Calculated properties

Q: What does HSE06 give for Mn on Al's site in wurtzite AlN (P63mc) (charge +2, spin 1, about C3v symmetry, nucleus: N with 1 Mn at 1.80 Å and 3 Al at 1.98 to 2.00 Å, 1.8 Å from the atom with the most spin, mean of 3 alike)?
A: The ¹⁴N Fermi contact hyperfine constant is -3.30 MHz, the ¹⁴N dipolar HFCC A_dip (A∥ = A_iso + 2A_dip) is -2.74 MHz, the ¹⁴N nuclear quadrupole coupling constant is 1.98 MHz, the quadrupole asymmetry parameter is 0.15, the integrated spin magnetization in the atom's Voronoi volume is -0.066 electrons and the l = 0 projected spin population in the atom's PAW sphere is -0.004 electrons.

Q: What does r2SCAN+rVV10 give for the band of the Ru-O stretch of O bonded to Ru and W (one mode per cell) at the reacting site after the step WF6 → WF5* + F* on Ru(0001)-(2×2)-O (hcp hollow, 1/4 ML) (1.0 nm² supercell) (remark: the product may have lower forms)?
A: The ⟨d⟩ of the stretching bonds is 2.044 angstrom, the Cartesian force constant of the bonded pair projected onto the bond axis is 4.4 eV/Å² and the assigned motion's contribution to the vibrational band is 78 %.

Q: What does DD-r2SCAN give for the (P_Si + H_i) complex in low quartz (silicon(IV) oxide) (N↑ − N↓ equivalent to 0 μB at q = 0 and 1 μB at q = -1) (remark: one charge is never the lowest (negative U); one vibration describes it poorly; from an extrapolated curve; such values missed their lab check)?
A: The Huang–Rhys factor S for relaxation in charge state -1 from the geometry of charge state 0 is 110.

Task: estimate the PBEsol (partly with r2SCAN force constants) + T-matrix result for Sb on B's site in BN (F-43m) (charge +1, 1 unpaired electron) (remark: not checked against measurements; the defect's scattering is probably a little low; a charged defect's resonance can depend on the cell's size; leaves out scattering by the defect's spin or reorientation; from a small supercell, whose images affect the defect strongly).
Answer: lowest resonance frequency in phonon scattering from the phase shifts, including broad resonances 3.6 THz

Q: What does HSE06//r2SCAN+rVV10 give for the reaction HF(g) → HF(surface, split or whole) on anatase TiO2(001) with 3.1 HF per nm² adsorbed on the clean surface (surface unit cell of 1.28 nm²) (remark: not checked against measurements; a rebuilt layer, which a real surface needn't reach; the starting surface has a lower form)?
A: The average ΔE of reaction over the coverage range from zero to the present coverage is -2.12 eV and the coverage-averaged reaction energy, 1.6 nm⁻² → this coverage is -1.65 eV.

Task: estimate the r²SCAN result for the (C_P + V_P) complex in indium monophosphide (InP) (defect charge of +2).
Answer: net atomic charge from Bader analysis for one In atom 5.0 Å from the center of the defect 0.76 e, q_Bader(P) averaged over 4 atoms 5.4 Å from the defect center -0.82 e, q_Bader(P) averaged over 3 atoms 5.6 Å from the defect center -0.81 e, net atomic charge from Bader analysis for one P atom 6.2 Å from the center of the defect -0.82 e and net atomic charge from Bader analysis for one P atom 6.4 Å from the center of the defect -0.81 e

Task: estimate the HISS result for the point defect Au_Sn in rutile tin(IV) oxide (P42/mnm) (N↑ − N↓ equivalent to 1 μB at q = 0 and 2 μB at q = -1) (remark: the spin is unsure; such values missed their lab check).
Answer: emission FWHM at 0 K for hole capture in charge state -1 0.51 eV

Task: estimate the r2SCAN with half a core hole result for an O atom (neighbours In at 2.13 Å (which has 6 O), In at 2.17 Å (5 O), In at 2.18 Å (5 O), In at 2.24 Å (5 O)) in amorphous In-Zn oxide (In:Zn = 2:1) (defect-free, quenched sample 2, 1 eV broadening, energy scale calibrated to ZnO's measured peak) (remark: not checked against measurements; a learned potential made the glass).
Answer: absolute height of the 1st of 3 peaks in the oxygen K-edge absorption spectrum 1.09 Mb, X-ray absorption cross-section σ at the 2nd of 3 O K-edge peaks 0.97 Mb and absolute height of the 3rd of 3 oxygen K-edge absorption peaks 0.38 Mb

Q: What does PBEsol give for hexagonal elemental silicon (Si) (P63/mmc) (hexagonal-diamond structure, in shear on (0001) along [1-100], other stresses relaxed) (remark: the same calculation in r2SCAN missed its lab check)?
A: The theoretical shear strength at the first true-stress peak is 7.70 GPa.

Task: estimate the binary-encounter-Bethe (BEB) theory on Hartree-Fock orbitals with an ωB97M-V threshold result for gaseous Te(NMe2) (name: (dimethylamido)tellurium) (remark: not checked against measurements; its ionization threshold is unsure).
Answer: electron-impact total ionization cross section (TICS) at 8 eV 0.0826 Å²

Q: What does transition-state theory on PBEsol with r2SCAN+rVV10's prefactor give for Fe/Ag(100) (single adatom) (remark: the same calculation in r2SCAN+rVV10 missed its lab check on barriers; the prefactor is assumed, and may be tenfold off)?
A: The site-exchange rate per path with a top-layer atom, 25 °C is 16000 s⁻¹, the site-exchange rate per path with a top-layer atom, 100 °C is 770000 s⁻¹, the site-exchange rate per path with a top-layer atom, 250 °C is 6.6e+07 s⁻¹ and the site-exchange rate per path with a top-layer atom, 400 °C is 7.7e+08 s⁻¹.

Q: What does PBEsol give for one Sn adatom on a diamond(111) surface whose top C atoms each carry one H (remark: the same calculation in r2SCAN+rVV10 missed its lab check on barriers)?
A: The adatom migration barrier for hopping in the most favorable direction is 0.014 eV.

Task: estimate the PBEsol on HSE06 geometries result for Co on La's site in hexagonal La2O3 (P-3m1) (charge -1, spin 3/2, about C3v symmetry, nucleus: O with 5 La at 2.41 to 2.82 Å, 3.55 Å from the atom with the most spin, mean of 3 alike).
Answer: isotropic hyperfine parameter a for ¹⁷O -0.38 MHz, anisotropic part b of the ¹⁷O hyperfine interaction (A∥ = a_iso + 2b) -0.44 MHz, e²qQ/h for ¹⁷O 1.31 MHz and integrated spin magnetization in the atom's Voronoi volume 0.005 electrons

Task: estimate the r2SCAN+rVV10 result for an O vacancy with added N near the interface of amorphous Al2O3 on SnO(001) (at a depth of 1.1 Å in amorphous Al2O3 from interface 1) (remark: one site in one model; shallow levels aren't counted).
Answer: stable charge state across the SnO band gap -1 e

Task: estimate the HSE06 result for Ni on Sn's site in Zn2SnO4 (P4122).
Answer: distance between Ni and its nearest neighbor O in the -2 charge state 2.05 angstrom and displacement of Ni from the lattice site in charge state -2 0.00 angstrom

Task: estimate the HSE06 on r2SCAN geometries result for In2O3 (Ia-3) with Bi on 6.25% of the In sites (1.9×10²¹ cm⁻³) (periodic array of neutral dopants, site beside 6 O, at the undoped r2SCAN lattice, site symmetry -3, no spin-orbit coupling) (remark: not checked against measurements; another form is close in energy, and other methods may prefer it).
Answer: conduction band velocity normalized to the undoped band's at the level one electron per dopant would reach (corrected for the dopant array's band folding) 0.87, Bloch character of the unfolded conduction band at the filling level for one electron per dopant atom 81 %, Bi character of the conduction band at the Fermi level corresponding to one electron per dopant 4.0 % and fraction of the conduction band on the replaced host atom prior to doping, at the filling level for one electron per dopant 3.4 %